## a 4-atom Rh cluster on Ru(0001), with a quarter layer of O in hcp hollows (2×2), lowest flat-lying form
r2SCAN+rVV10 results
remark: the slab's magnetism may be an artefact
shortest Rh-Rh distance within the cluster: 2.55 Å
shortest distance to a surface Ru atom: 2.50 Å
net Bader charge on the cluster: -0.09 e
net Hirshfeld spin moment on the cluster: 2.0 μB
adhesion energy against the free cluster frozen in this shape (positive if bound): 11.45 eV

## cluster of 3 Rh atoms on the bare monoclinic HfO₂(-111) surface, energetically preferred 3D or upright adsorption geometry
r2SCAN+rVV10 results
shortest Rh-Rh distance within the cluster: 2.39 Å
shortest distance to a surface O atom: 2.09 Å
net Bader charge on the cluster: 0.02 e
net Hirshfeld spin moment on the cluster: 2.8 μB
adhesion energy against the free cluster frozen in this shape (positive if bound): 4.61 eV

## cluster of 2 Rh atoms on the clean Ti termination of TiN(111), energetically preferred flat adsorption geometry
PBEsol results
remark: includes a change of the slab's own moment; the slab's magnetism may be an artefact
shortest Rh-Rh distance within the cluster: 2.91 Å
shortest distance to a surface Ti atom: 2.37 Å
net Bader charge on the cluster: -1.98 e
net Hirshfeld spin moment on the cluster: 0.0 μB
adhesion energy against the free cluster frozen in this shape (positive if bound): 12.20 eV

## 3-atom rhodium nucleus on the surface of monolayer WS₂, energetically preferred flat adsorption geometry
r2SCAN+rVV10 results
shortest Rh-Rh distance within the cluster: 2.95 Å
shortest distance to a surface S atom: 2.21 Å
net Bader charge on the cluster: 0.45 e
net Hirshfeld spin moment on the cluster: 2.1 μB
adhesion energy against the free cluster frozen in this shape (positive if bound): 5.93 eV

## Rh_4 cluster on α-cristobalite SiO₂(101) with 4.9 single silanols per nm², energetically preferred 3D or upright adsorption geometry
r2SCAN+rVV10 results
remark: may include a change of the surface itself
shortest Rh-Rh distance within the cluster: 2.37 Å
shortest distance to a surface H atom: 2.20 Å
net Bader charge on the cluster: 0.13 e
net Hirshfeld spin moment on the cluster: 0.0 μB
adhesion energy against the free cluster frozen in this shape (positive if bound): 2.00 eV

## Rh_3 on fully CH₃-terminated Si(111) (one CH₃ on each top Si atom), energetically preferred 3D or upright adsorption geometry
r2SCAN+rVV10 results
remark: may include a change of the surface itself
shortest Rh-Rh distance within the cluster: 2.29 Å
shortest distance to a surface H atom: 1.96 Å
net Bader charge on the cluster: -0.02 e
net Hirshfeld spin moment on the cluster: 2.9 μB
adhesion energy against the free cluster frozen in this shape (positive if bound): 2.03 eV

## a 4-atom Rh cluster on Ir(111), lowest heaped or upright form
r2SCAN+rVV10 results
shortest Rh-Rh distance within the cluster: 2.47 Å
shortest distance to a surface Ir atom: 2.59 Å
net Bader charge on the cluster: 0.30 e
net Hirshfeld spin moment on the cluster: 1.4 μB
adhesion energy against the free cluster frozen in this shape (positive if bound): 9.43 eV

## 5-atom rhodium nucleus on the surface of monolayer MoS₂, energetically preferred 3D or upright adsorption geometry
r2SCAN+rVV10 results
shortest Rh-Rh distance within the cluster: 2.53 Å
shortest distance to a surface S atom: 2.17 Å
net Bader charge on the cluster: 0.68 e
net Hirshfeld spin moment on the cluster: 4.0 μB
adhesion energy against the free cluster frozen in this shape (positive if bound): 8.25 eV

## Rh_2 on H-terminated Ge(100)-(2×1), one H per dimer atom, lowest-energy configuration found, surface reaction allowed
r2SCAN+rVV10 results
remark: may include a change of the surface itself; it reacts with the surface, and a lower structure may well be missing
shortest Rh-Rh distance within the cluster: 2.70 Å
shortest distance to a surface H atom: 1.70 Å
net Bader charge on the cluster: -0.56 e
net Hirshfeld spin moment on the cluster: 0.0 μB
adhesion energy against the free cluster frozen in this shape (positive if bound): 7.28 eV

## 5-atom Rh nucleus on a Cu(111) substrate, energetically preferred 3D or upright adsorption geometry
r2SCAN+rVV10 results
shortest Rh-Rh distance within the cluster: 2.49 Å
shortest distance to a surface Cu atom: 2.48 Å
net Bader charge on the cluster: -0.28 e
net Hirshfeld spin moment on the cluster: 6.1 μB
adhesion energy against the free cluster frozen in this shape (positive if bound): 9.09 eV